Computed values

Q: What does PBEsol ΔSCF on r²SCAN+rVV10 geometries give for a C atom (in C2H5Zn; bonded to 2 H, C and Zn) of reacted ZnEt2 (split into C2H5Zn (on Co and Si) and C2H5 (on Si)) on bare CoSi2(111), ending in a Si-Co-Si trilayer (coverage 0.91 per nm²) (remark: its lab check passed, but had no case like this; other products may be lower)?
A: The carbon 1s electron binding energy below the Fermi level after calibration against a single experimental peak is 282.79 eV.

Q: What does PBEsol ΔSCF on r²SCAN+rVV10 geometries give for a C atom (in a molecule with no bond to the surface; bonded to 2 H and 2 C; one of 4 alike) of intact adsorbed HexSH on α-cristobalite SiO2(101) with 4.9 single silanols per nm² (coverage 0.61 per nm²) (remark: its lab check passed, but had no case like this)?
A: The E<sub>B</sub>(C 1s) (adsorbate-free surface E<sub>vac</sub> = 0, calibrated to one experimental line) is 289.89 eV.

Task: estimate the PBEsol ΔSCF on r²SCAN+rVV10 geometries result for a C atom (bonded to 2 H and O, and to Ru of the surface) of intact adsorbed HCHO on Ru(0001) surface with a 1/4 ML p(2×2) oxygen adlayer in hcp hollow sites (surface coverage 0.99 nm⁻²).
Answer: carbon 1s electron binding energy below the Fermi level after calibration against a single experimental peak 284.16 eV

Task: estimate the r²SCAN ΔSCF on r²SCAN+rVV10 geometries result for a C atom (in C6H13S; bonded to 2 H and 2 C; C-C 1.52 Å; one of 3 alike) of reacted HexSH (split into C6H13S (on Mo) and H (on Mo)) on Mo(110), with half a layer of O in threefold hollows (2×1) (coverage 0.89 per nm²) (remark: its lab check passed, but had no case like this; other products may be lower).
Answer: carbon 1s electron binding energy below the Fermi level after calibration against a single experimental peak 284.31 eV

Q: What does r²SCAN ΔSCF on r²SCAN+rVV10 geometries give for a C atom (bonded to 3 H and O; one of 4 alike) of intact adsorbed Hf(OMe)4 on clean Cu(111) (surface coverage 1.14 nm⁻²) (remark: its lab check passed, but had no case like this)?
A: The carbon 1s electron binding energy below the Fermi level after calibration against a single experimental peak is 286.28 eV.

Task: estimate the RPBE ΔSCF on r²SCAN+rVV10 geometries result for a C atom (bonded to H and 2 C, and to Ir of the surface) of intact adsorbed hexafluoroacetylacetone (enol) on Ir(111) surface with a 1/4 ML (2×2) oxygen overlayer in fcc hollow sites (surface coverage 0.98 nm⁻²) (remark: its lab check passed, but had no case like this; a bond of the surface opens).
Answer: carbon 1s electron binding energy below the Fermi level after calibration against a single experimental peak 284.04 eV

Task: estimate the PBEsol ΔSCF on r²SCAN+rVV10 geometries result for a C atom (in C2H5S; bonded to 3 H and C) of reacted EtSH (split into C2H5S (on Ru) and H (on Ru)) on pristine RuAl(110) (surface coverage 1.00 nm⁻²) (remark: its lab check passed, but had no case like this; other products may be lower).
Answer: carbon 1s electron binding energy below the Fermi level after calibration against a single experimental peak 284.76 eV

Q: What does RPBE ΔSCF on r²SCAN+rVV10 geometries give for a C atom (bonded to 3 H and Si; one of 3 alike) of intact adsorbed SiMe3(NMe2) on bare cubic TaN(100), distorted (coverage 0.65 per nm²) (remark: its lab check passed, but had no case like this; the thin slab distorts; the surface is metastable, as it has a lower form; the slab is probably too thin, so it may be 0.4 eV off; at best metastable, as a reacted form is lower; the hole is probably overscreened in this small cell)?
A: The carbon 1s electron binding energy below the Fermi level after calibration against a single experimental peak is 285.41 eV.

Q: What does r²SCAN ΔSCF on r²SCAN+rVV10 geometries give for a C atom (bonded to H and 2 C; one of 5 alike) of intact adsorbed aniline on pristine GaN(10-10) (surface coverage 1.01 nm⁻²) (remark: its lab check passed, but had no case like this)?
A: The E<sub>B</sub>(C 1s) (adsorbate-free surface E<sub>vac</sub> = 0, calibrated to one experimental line) is 290.22 eV.

Q: What does HSE06 ΔSCF on r²SCAN+rVV10 geometries give for a C atom (in C5H5N; bonded to H, N and C, and to Si of the surface) of reacted pyridine (inserted into a surface Si-Si bond) on (2×1)-reconstructed Si(100) surface with each dimer atom capped by one F (surface coverage 0.85 nm⁻²) (remark: other products may be lower)?
A: The E<sub>B</sub>(C 1s) (adsorbate-free surface E<sub>vac</sub> = 0, calibrated to one experimental line) is 291.36 eV.

Q: What does r²SCAN ΔSCF on r²SCAN+rVV10 geometries give for a C atom (bonded to H and 2 C, and to Rh of the surface; C-C 1.47 to 1.50 Å, C-surface Rh 2.09 Å) of intact adsorbed Ru(EtCp)2 on clean Rh(111) (surface coverage 1.01 nm⁻²) (remark: its lab check passed, but had no case like this; partly dissociated, with a bond stretched by over 18%)?
A: The carbon 1s electron binding energy below the Fermi level after calibration against a single experimental peak is 283.60 eV.

Q: What does PBEsol ΔSCF on r²SCAN+rVV10 geometries give for a C atom (bonded to 3 H and O) of intact adsorbed MeOH on (-111)-oriented monoclinic HfO<sub>2</sub> after surface hydroxylation (2.3 × 10¹⁴ terminal and 2.3 × 10¹⁴ bridging OH groups/cm²) (surface coverage 0.76 nm⁻²) (remark: its lab check passed, but had no case like this)?
A: The E<sub>B</sub>(C 1s) (adsorbate-free surface E<sub>vac</sub> = 0, calibrated to one experimental line) is 291.47 eV.

Task: estimate the PBEsol ΔSCF on r²SCAN+rVV10 geometries result for a C atom (in C6H18N3Zr; bonded to 3 H and N; one of 6 alike) of the adsorbed product of the step N-H* + Zr(NMe2)4 → N-Zr(NMe2)3* + HNMe2 on β-Si<sub>3</sub>N<sub>4</sub>(0001) termination carrying 6.0 NH<sub>2</sub> + 6.0 NH per nm² (surface coverage 0.67 nm⁻²) (remark: its lab check passed, but had no case like this; the product may have lower forms).
Answer: E<sub>B</sub>(C 1s) (adsorbate-free surface E<sub>vac</sub> = 0, calibrated to one experimental line) 289.16 eV

Task: estimate the RPBE ΔSCF on r²SCAN+rVV10 geometries result for a C atom (bonded to H, N and C, and to 2 W of the surface) of intact adsorbed pyridine on clean W(110) (surface coverage 0.88 nm⁻²) (remark: its lab check passed, but had no case like this).
Answer: carbon 1s electron binding energy below the Fermi level after calibration against a single experimental peak 285.24 eV

Q: What does PBEsol ΔSCF on r²SCAN+rVV10 geometries give for a C atom (bonded to 3 H and Al; one of 3 alike) of intact adsorbed AlMe3 on non-crystalline Al<sub>2</sub>O<sub>3</sub> carrying 7.2 OH per nm² of surface (surface coverage 0.90 nm⁻²) (remark: its lab check passed, but had no case like this; one small patch, and a learned potential made the glass; the surface is metastable, as it has a lower form; at best metastable, as a reacted form is lower; a bond of the surface opens)?
A: The E<sub>B</sub>(C 1s) (adsorbate-free surface E<sub>vac</sub> = 0, calibrated to one experimental line) is 287.93 eV.

Task: estimate the HSE06 ΔSCF on r²SCAN+rVV10 geometries result for a C atom (bonded to N and 3 C) of gaseous tert-butylhydrazine (tBuNHNH2) (in the isolated-molecule limit).
Answer: C 1s binding energy (referenced to the vacuum level, calibrated to one measured line) 291.31 eV and C 1s binding energy shift relative to C bonded to 4 H in gas-phase CH<sub>4</sub> 0.46 eV